Simulation summary

| compound | space group | system | theory | remark | result | experiment |
|---|---|---|---|---|---|---|
| Pb2Mg4BaSi | P4/mmm | - | SCAN+rVV10 | - | DOS near EF (about ±0.2 eV) 0.336 states/eV per atom | - |
| ScYSe3 | P21/m | - | HSE06 | - | calculated minimum direct band gap 1.931 eV | - |
| SrCa2LaNi | P4/mmm | - | PBEsol | - | formation enthalpy -0.1 eV per atom | - |
| AlAg6Zn | P-6m2 | - | MACE-MPA-0 (machine-learned potential) | - | atomic volume 17 Å³/atom | - |
| AgYBaTe3 | Cmcm | - | r2SCAN | - | lowest optical-branch frequency at the BZ center (negative for an imaginary mode) 36.06 cm^-1; average high-frequency dielectric constant 7.734; direction-averaged n(0) 2.781 | - |
| V2TaCN2 | Cm | at the lattice parameters of TaNb2CN2 | HSE06 | - | DOS near EF (about ±0.2 eV) 0.605 states/eV per atom | - |
| ZnCdMgSe3 | P1 | - | MACE-MPA-0 (machine-learned potential) | - | formation enthalpy -0.9 eV per atom | - |
| MnTiBa2Se6 | P-3m1 | +2.25% (0001) biaxial strain | r2SCAN+SOC | not the ground state | DOS near EF (about ±0.2 eV) 0.213 states/eV per atom; largest atomic spin magnetic moment 3.277 Bohr magnetons; largest absolute orbital contribution to an atom's magnetic moment 0.028 Bohr magnetons | - |
| SnPbK2Cl6 | R3 | - | LDA | - | electron effective mass 1.22 m_0 | - |
| AlZnPt3Ca | P2/m | - | r2SCAN+rVV10 | - | DOS near EF (about ±0.2 eV) 0.335 states/eV per atom | - |
| CrVSe4 | P2/m | - | rVV10 | doubtful: two programs disagree under rVV10 | DOS near EF (about ±0.4 eV) 0.679 states/eV per atom; DOS spin polarization near EF -7.24 %; excess enthalpy over a mechanical mixture of P-3m1 VSe2 and P-3m1 CrSe2 10.79 meV atom⁻¹ | - |
| PdCaO3 | R-3 | - | HSE06 | - | calculated minimum direct band gap 3.125 eV | - |
| Mn2Ge2STe3 | R3m | - | optB88-vdW | not the ground state | DOS spin polarization near EF -36.17 %; largest atomic spin magnetic moment 4.310 Bohr magnetons | - |
| SnAuZr4C2 | P-6m2 | - | PBEsol | - | intrinsic resistivity at 300 K 43 micro-ohm cm | - |
| Al2BaO4 | Ama2 | -1% (001) biaxial strain | r2SCAN | - | static relative permittivity 9 | - |
| Ga2CoMn3W2 | I4mm | - | r2SCAN | - | polycrystalline shear wave velocity 3.229 km/s; θD^el 460.8 K | - |
| InGa7Se6S2 | P3m1 | - | rVV10 | - | C13 12.89 GPa; C33 37.99 GPa; C44 9.08 GPa; νH 0.266 | - |
| ScK3Cl6 | R-3 | uniaxial [0001] strain of +1.6% | r2SCAN | - | atomic volume 31 Å³/atom | - |
| Al5InAsSb5 | P3m1 | - | rSCAN | - | electron effective mass 0.11 m_0 | - |
| Ca2Rh3Cd | R-3m | - | PBEsol+SOC | - | DOS near EF (about ±0.2 eV) 0.896 states/eV per atom | - |
| MgGaNiRu | Pmmm | - | r2SCAN | - | electron-phonon coupling strength λ 0.217; 300 K electron mean free path 15.35 nm | - |
| CdLiNaO2 | C2/m | - | PBEsol | doubtful | average high-frequency dielectric constant 4.261; direction-averaged n(0) 2.064 | - |
| GaV4Ge | P4/mmm | +1% (001) biaxial strain | WC | - | DOS near EF (about ±0.2 eV) 0.818 states/eV per atom | - |
| In3CuLa4 | Pmm2 | uniaxial [010] strain of +0.5% | PET-OMat-S (machine-learned potential) | without LO-TO splitting | top zone-centre optical mode 150 cm^-1 | - |
| WNb | Cmmm | - | rMS-RPBEl | - | DOS near EF (about ±0.2 eV) 0.647 states/eV per atom; mean Fermi velocity ⟨vF⟩ 7.371 10⁵ m/s | - |
| CaSr3Cl8 | I4/mmm | - | SevenNet-0 (machine-learned potential) | - | C44 7.94 GPa; νH 0.339; speed of sound (longitudinal, polycrystalline) 4.351 km/s; polycrystalline shear wave velocity 2.150 km/s; θD^el 235.4 K | - |
| Hg4CdTe5 | I-4 | - | Stillinger-Weber (force field) | - | C44 18.67 GPa; νH 0.338; speed of sound (longitudinal, polycrystalline) 2.870 km/s; polycrystalline shear wave velocity 1.421 km/s; θD^el 147.0 K | - |
| BiSbTe3 | P21/m | - | PET-OMAD-S (machine-learned potential) | - | orientation-averaged phonon thermal conductivity at 300 K 0.844 W/m·K; mean phonon thermal conductivity κph at 300 K, excluding phonon-isotope scattering 0.846 W/m·K | BiSbTe3 (R-3m): thermal conductivity 1 W/(m K) (lattice part, p-type) |
| Mo2Ta | Cmcm | - | MS-PBEl | doubtful: it includes the strain energy of another functional's geometry | formation enthalpy -0.1 eV per atom | - |
| Sn2HfTe6 | C2/m | on the lattice of Sn2TiTe6 | optPBE-vdW | - | DOS near EF (about ±0.2 eV) 0.660 states/eV per atom | - |
| Ba2CuPdGe6 | Amm2 | - | PBEsol | - | formation enthalpy -0.5 eV per atom | - |
| Ti6Sn2O | P-3m1 | - | PBEsol | doubtful | intrinsic resistivity at 300 K 139 micro-ohm cm | - |